Computed values

DFT (r2SCAN) gives Ba8IrIn2 (C2/m) a mean Bader basin volume (Ba) of 36.9 Å³, a mean Bader basin volume (Ir) of 49.4 Å³ and a mean Bader basin volume (In) of 63.1 Å³.
r2SCAN+rVV10 predicts that C10H10Br4I2N2O2U (P-1) has an electron density of states mass of 28 m_e, an effective density of conduction states at 300 K of 3.7e+21 per cm³, a distance to the next conduction band of 0.10 eV, a hole mass of 12 m_e, a hole density of states mass of 11 m_e and an effective density of valence states at 300 K of 8.9e+20 per cm³.